| Formula | Symmetry | System | expt. | Method | Remark | Result |
|---|---|---|---|---|---|---|
| orthorhombic ZrTi₃Si₈ | Amm2 | V_Ti⁰ center (site 2 of 2), 36-atom cell, from the pure elements | - | AM05 | doubtful: it includes the strain energy of another functional's geometry | E_form 3.32 eV |
| Ga5P2As2Sb | I-4m2 | (100) surface, 8.0 Å film | - | PBEsol | - | average distance from each atom to its closest neighbor 2.408 angstrom; slab thickness d between the centres of the outermost atoms 6.892 angstrom; minimum interatomic distance 2.325 angstrom |
| rhombohedral scandium orthoaluminate (ScAlO₃) | R3c | - | ScAlO3 (perovskite, Pnma): shear modulus = 140 GPa (isotropic aggregate) | PBEsol | - | G_VRH 103.1 GPa; VRH-averaged elastic modulus E 262.1 GPa; c11 382.7 GPa; c12 178.0 GPa |
| Ga2BP3 | Pm | - | - | PW91 | doubtful: it includes the strain energy of another functional's geometry | E_f -0.22 eV/atom |
| Co | Fm-3m | (110) surface, 3.7 Å film | Co (Fm-3m): mean surface energy = 2.282 J/m² (high temperature, near melting point) | PBEsol | - | γ_surf 2.90 J/m² |
| SnSiO4 | Cc | - | - | SevenNet-l3i5 (machine-learned potential) | - | Debye temperature ΘD from the average sound velocity 239.1 K |
| orthorhombic Ge₃SiO₈ | Pmmm | Ga_Ge center (site 1 of 3), 1 in 9 | - | PBE+D3 | doubtful | total spin moment ms of the cell 0.003 Bohr magnetons; highest spin magnetic moment among all atomic sites 0.000 Bohr magnetons |
| rhombohedral germanium(II) selenide | - | two-dimensional (2D) nanosheet, 1 layer | - | MACE-MPA-0 (machine-learned potential) | doubtful: it includes the strain energy of another functional's geometry | E_f -0.20 eV/atom |
| trigonal In₂GaSb₃ | P3m1 | - | - | PBE | doubtful | density of states within about 0.4 eV of the Fermi energy 0.050 states/eV per atom |
| trigonal Ga₃AsSb₂(112̄0) | P3m1 | 4.2 Å film | - | PBE | - | EA 3.59 eV |
| triclinic HfZrTi₂N₄O₂ | P1 | - | - | SevenNet-l3i5 (machine-learned potential) | - | G_VRH 80.05 GPa; VRH-averaged elastic modulus E 212.0 GPa; largest normal-mode wavenumber at the simulation cell's Brillouin-zone center 734.9 1/cm; alloy formation enthalpy from the Cc parent compounds ZrTiN₂O and HfTiN₂O -0.309 meV/atom; Poisson's ratio (Voigt–Reuss–Hill average) 0.324; polycrystalline P-wave velocity 6.936 km s⁻¹ |
| rhombohedral MnFe₂Al | R3̄m | V_Fe⁰ center, 32-atom cell | - | LDA | - | average nearest-neighbor outward relaxation at the defect site -0.086 angstrom; greatest distance moved by any host atom 0.148 angstrom |
| monoclinic Ti₂NbN₃(100) | C2/m | 19.4 Å film | - | PBE | - | density of states within about 0.2 eV of the Fermi energy 0.443 states/eV per atom |
| AcH2 | Fm-3m | (111) surface, 6.7 Å film | - | LDA+SOC | - | γ_surf 0.76 J/m² |
| monoclinic GeSi₂(001) | C2/m | 19.2 Å film, hydrogen-capped | - | vdW-DF-cx | - | ionization potential 4.47 eV |
| monoclinic Y₃In₃Ga₂N₈ | Cm | - | - | SevenNet-0+D3(BJ) (machine-learned potential) | - | E_f -0.68 eV/atom |
| trigonal TaMnSi | P31m | Ge_Si center (next to 6 Mn and 3 Ta), 1 in 9 | - | PBEsol | - | unit cell dimension a 6.336 angstrom; length of lattice vector c 3.486 angstrom; mean distance between the dopant and its 9 nearest neighbours 2.476 angstrom; ΔV_atom/V_atom 0.600 % |
| monoclinic Ga₃Nb₃N₈ | Pm | Sn_Ga center (site 2 of 3), 1 in 6 | - | r2SCAN | doubtful: it includes the strain energy of another functional's geometry | ΔE_sub 1.69 eV |
| rhombohedral WTi₃C₄(112̄0) | R3̄m | 7.6 Å film | - | PET-MAD-S 1.6 (machine-learned potential) | - | γ_surf 3.59 J/m² |
| trigonal Sc₃In₄GaBAl₃N₁₂ | P3 | V_In⁰ center (site 3 of 4), 24-atom cell, from the pure elements | - | LDA | - | E_form 6.66 eV |
| 2H-WSSe | - | two-dimensional (2D) nanosheet, 2 layers | - | HSE06@PBE | doubtful | ionization potential 5.88 eV |
| monoclinic Li₃Al₂GaO₆ | C2/m | - | - | r2SCAN | - | minimum interatomic distance 1.916 angstrom |
| hexagonal hafnium(III) nitride (HfN) | P6₃/mmc | (101̄0) surface, 8.1 Å film | - | SevenNet-l3i5 (machine-learned potential) | - | γ_surf 1.92 J/m² |
| ZnTe | F-43m | (110) surface, 17.3 Å film | surface energy = 0.56 J/m² ((110) face, fracture energy, fracture experiments) | PBEsol | - | γ_surf 0.34 J/m² |